Simulation summary

When an O atom (bonded to 2 In, 1 Ga and 1 Zn; 3.81 Å from the defect) at interstitial H (charge +1; as a hydroxyl; nearest metals Zn at 2.2 Å, Zn at 2.4 Å, In at 2.5 Å, Ga at 2.7 Å and Ga at 2.8 Å) in amorphous InGaZnO4 is calculated with LAK on r²SCAN geometries (remark: such values missed their lab check; a learned potential made the glass), the quadrupole coupling C_Q of ¹⁷O is 2.22 MHz.